[r2SCAN+U] CuCo2(PO4)2 [#2]: shear modulus = 45.3 GPa, Young's modulus = 118 GPa, Poisson ratio = 0.30, density = 4.26 g/cm³, hydrostatic bulk modulus = 90.5 GPa, universal anisotropy index = 0.95